DFT results

- bare Ru(0001), reaction Mo(NtBu)2(NMe2)2 → Mo(NtBu)2(NMe2)* + NMe2* (Mo(NtBu)2(NMe2)2 = bis(tert-butylimido)bis(dimethylamido)molybdenum), 1.57 nm² cell, gas at 10 Pa: transition-state theory on optB88-vdW//r2SCAN+rVV10 (remark: r2SCAN+rVV10 missed its lab check on sticking probabilities; a higher saddle may lie on the way; the saddle covers only part of the step; the saddle may be that of another motion) log10 of the net rate per site in s⁻¹, ignoring competing reactions (150 °C) 4.2, log10 of the net rate per site in s⁻¹, ignoring competing reactions (250 °C) 4.1, log10 of the net rate per site in s⁻¹, ignoring competing reactions (350 °C) 4.1, log10 of the net rate per site in s⁻¹, ignoring competing reactions (450 °C) 4.0
- amorphous MoO$_3$ with 4.1 × 10¹⁴ OH/cm² (model of Mo native oxide), reaction [C2H3O2]* + Ru(tmm)(CO)3 → [C2H3O2]Ru(tmm)(CO)2* + CO (Ru(tmm)(CO)3 = tricarbonyl(trimethylenemethane)ruthenium) at a full inhibitor layer of acetic acid (bound by AcOH + OH* → C2H3O2* + H2O; 4.1 per nm²), less one molecule per cell,, 1.46 nm² cell, gas at 10 Pa: transition-state theory on optB88-vdW//r2SCAN+rVV10 (remark: not checked against measurements; a structure isn't fully relaxed; an unconfirmed saddle; one patch of a glass that a learned potential made; the reference layer relaxed to a lower form; with estimated vibrations) log10 of the net rate per site in s⁻¹, ignoring competing reactions (150 °C) -13.3, log10 of the net rate per site in s⁻¹, ignoring competing reactions (250 °C) -10.9, log10 of the net rate per site in s⁻¹, ignoring competing reactions (350 °C) -9.2
- amorphous HfO2 with 6.7 OH per nm², reaction O-H* + GeH4 → O-GeH3* + H2, 1.19 nm² cell, gas at 10 Pa: transition-state theory on r2SCAN+rVV10 (remark: this method missed its lab check on sticking probabilities; one patch of a glass that a learned potential made) log10 of the net rate per site in s⁻¹, ignoring competing reactions (150 °C) -13.0, log10 of the net rate per site in s⁻¹, ignoring competing reactions (250 °C) -10.4, log10 of the net rate per site in s⁻¹, ignoring competing reactions (350 °C) -8.6, log10 of the net rate per site in s⁻¹, ignoring competing reactions (450 °C) -7.3
- amorphous SiO$_2$ surface bearing 4.1 OH groups per nm², reaction Ru(tmm)(CO)3 → Ru(tmm)(CO)2* + CO (Ru(tmm)(CO)3 = tricarbonyl(trimethylenemethane)ruthenium), 1.45 nm² cell, gas at 10 Pa: transition-state theory on r2SCAN+rVV10 (remark: this method missed its lab check on sticking probabilities; one patch of a glass that a learned potential made; the adsorbed and transition states count from slightly different forms of the surface; the saddle may be that of another motion; the slab has a lower form; with estimated vibrations) log10 of the net rate per site in s⁻¹, ignoring competing reactions (150 °C) -14.3, log10 of the net rate per site in s⁻¹, ignoring competing reactions (250 °C) -11.9, log10 of the net rate per site in s⁻¹, ignoring competing reactions (350 °C) -10.3, log10 of the net rate per site in s⁻¹, ignoring competing reactions (450 °C) -9.1
- bare TiN(100), reaction [C6H6N]* + Ru(EtCp)2 → EtCp* + [C6H6N]Ru(EtCp)* (Ru(EtCp)2 = bis(ethylcyclopentadienyl)ruthenium) at a full inhibitor layer of aniline (bound by aniline → C6H6N* + ½ H2; 4.5 per nm²), less one molecule per cell,, 1.78 nm² cell, gas at 10 Pa: transition-state theory on rev-vdW-DF2//r2SCAN+rVV10 (remark: not checked against measurements; a lower path may exist; from a constrained structure, not a true saddle; its electronic state is in doubt; the final products' energy is unknown; with estimated vibrations) log10 of the net rate per site in s⁻¹, ignoring competing reactions (150 °C) -53.4, log10 of the net rate per site in s⁻¹, ignoring competing reactions (250 °C) -43.4, log10 of the net rate per site in s⁻¹, ignoring competing reactions (350 °C) -36.5
- amorphous Al$_2$O$_3$ surface bearing 7.2 OH groups per nm², reaction O-H* + MoCl5 → O-MoCl4* + HCl at a full inhibitor layer of iodoethane (bound by EtI + H* → C2H5* + HI; 4.5 per nm²), less one molecule per cell,, 1.11 nm² cell, gas at 10 Pa: transition-state theory on optB88-vdW//r2SCAN+rVV10 (remark: not checked against measurements; one patch of a glass that a learned potential made; the slab has a lower form; with estimated vibrations) log10 of the net rate per site in s⁻¹, ignoring competing reactions (250 °C) 0.0, log10 of the net rate per site in s⁻¹, ignoring competing reactions (400 °C) -0.3, log10 of the net rate per site in s⁻¹, ignoring competing reactions (550 °C) -0.4
- clean W(110), reaction WCl5 → WCl5* (between the inhibitors) at a full inhibitor layer of bis(dimethylamino)dimethylsilane (bound by SiMe2(NMe2)2 → SiC4H12N* + C2H6N*; 1.3 per nm²), 1.48 nm² cell, gas at 10 Pa: transition-state theory on optB88-vdW//r2SCAN+rVV10 (remark: not checked against measurements; from a constrained structure, not a true saddle; the adsorbed precursor is ionized, so this holds only at about one per cell; the top may be a constrained point on the way into the layer; with estimated vibrations) log10 of the net rate per site in s⁻¹, ignoring competing reactions (250 °C) 4.1, log10 of the net rate per site in s⁻¹, ignoring competing reactions (400 °C) 4.0, log10 of the net rate per site in s⁻¹, ignoring competing reactions (550 °C) 3.9
- amorphous Si$_3$N$_4$ with 4.3×10¹⁴ cm⁻² NH$_2$ and 4.3×10¹⁴ cm⁻² NH, reaction Mo(CO)6 → Mo(CO)5* + CO, 1.16 nm² cell, gas at 10 Pa: transition-state theory on optB88-vdW//r2SCAN+rVV10 (remark: r2SCAN+rVV10 missed its lab check on sticking probabilities; its edge-sharing tetrahedra may be unusually reactive; one patch of a glass that a learned potential made; the slab has a lower form) log10 of the net rate per site in s⁻¹, ignoring competing reactions (150 °C) -6.2, log10 of the net rate per site in s⁻¹, ignoring competing reactions (250 °C) -5.1, log10 of the net rate per site in s⁻¹, ignoring competing reactions (350 °C) -4.3, log10 of the net rate per site in s⁻¹, ignoring competing reactions (450 °C) -3.7
- clean Cu(111), reaction C4H4N* + H2O → pyrrole + OH* at a full inhibitor layer of pyrrole (bound by pyrrole → C4H4N* + ½ H2; 4.0 per nm²), 1.48 nm² cell, gas at 10 Pa: transition-state theory on r2SCAN+rVV10 (remark: this method missed its lab check on layers' densities and losses; includes a rearrangement of the surface; other bonds change too; the loss may only thin the layer) log10 of the net rate per site in s⁻¹, ignoring competing reactions (150 °C) -1.5, log10 of the net rate per site in s⁻¹, ignoring competing reactions (250 °C) -0.1, log10 of the net rate per site in s⁻¹, ignoring competing reactions (350 °C) 0.8, log10 of the net rate per site in s⁻¹, ignoring competing reactions (450 °C) 1.5
- dimerized Si(100)-(2×1) surface saturated with one H atom per dimer atom, reaction Si-H* + Ru(chd)(CO)3 → Si-Ru(CO)3(chd·H)* (Ru(chd)(CO)3 = tricarbonyl(1,3-cyclohexadiene)ruthenium), 1.18 nm² cell, gas at 10 Pa: transition-state theory on HSE06-D3(BJ)//r2SCAN+rVV10 (remark: r2SCAN+rVV10 missed its lab check on sticking probabilities; the product can fall back, so it assumes a further step that takes 1 s; the saddle may be that of another motion; with estimated vibrations) log10 of the net rate per site in s⁻¹, ignoring competing reactions (150 °C) -8.6, log10 of the net rate per site in s⁻¹, ignoring competing reactions (250 °C) -9.3, log10 of the net rate per site in s⁻¹, ignoring competing reactions (350 °C) -10.0, log10 of the net rate per site in s⁻¹, ignoring competing reactions (450 °C) -10.4
- bare Mo(110), reaction MoOCl4 → MoOCl3* + Cl* at a full inhibitor layer of pyridine (bound by pyridine → C5H4N* + ½ H2; 4.6 per nm²), 1.54 nm² cell, gas at 10 Pa: transition-state theory on rev-vdW-DF2//r2SCAN+rVV10 (remark: not checked against measurements; a higher saddle may lie on the way; each molecule is taken to wait as the bound ion; from a constrained structure, not a true saddle; the adsorbed precursor is ionized, so this holds only at about one per cell; the product can fall back, so it assumes a further step that takes 1 s; the top may be a constrained point on the way into the layer; with estimated vibrations) log10 of the net rate per site in s⁻¹, ignoring competing reactions (250 °C) -8.4, log10 of the net rate per site in s⁻¹, ignoring competing reactions (400 °C) -3.9, log10 of the net rate per site in s⁻¹, ignoring competing reactions (550 °C) -2.8